DFT results

When the (110) surface of PtBiSb in P213 is calculated with r2SCAN+rVV10, the work function Φ is 4.5 eV.

When ZrTa5C5H in Cm, monoclinic (no spin) is calculated with DFT-r2SCAN, the cell volume per atom is 11 Å^3/atom.

We ran r2SCAN+rVV10 on Bi7VSb24S48 in Cm (remark: the magnetic order is undecided) and found that its net magnetic moment μ is 0.0 μB per atom.

We ran DFT-HSE06 on Dy2MoO6 in C2/c, monoclinic and found that its ΔE_f is -3.0 eV per atom.

We ran DFT-r2SCAN on Ge2O48Si21Tc in P1, triclinic and found that its ΔE_f is -2.8 eV per atom.

When CaSb4Te7 in P-3m1, trigonal is calculated with optB86b-vdW, the theoretical density is 6.02 g/cc and the energy relative to competing phases is 20 meV atom⁻¹.

We ran DFT-HSE06 on Ga8O28Si7Sn in P1, triclinic and found that its calculated bandgap is 5.0 eV.

When zinc-blende AsGa in F-43m, cubic is calculated with DFT-HSE06, the calculated bandgap is 1.4 eV. Experimentally, it has a band gap of 1.42 eV (cubic, direct).

When a (310) slab of ordered CdSe0.2S0.8 in Cmc21, orthorhombic is calculated with r2SCAN+rVV10, the specific surface energy is 0.5 J/m^2.

When CaGa2Mg4 in P42/mnm, tetragonal is calculated with DFT-r2SCAN, the ΔE_f is -0.2 eV per atom.

We ran DFT-r2SCAN on CrIrO4 in I41md (remark: the magnetic order is undecided) and found that its net magnetic moment μ is 0.2 μB per atom.

We ran DFT-HSE06 on Cd2Nb2O7 in Fd-3m and found that its calculated bandgap is 3.5 eV.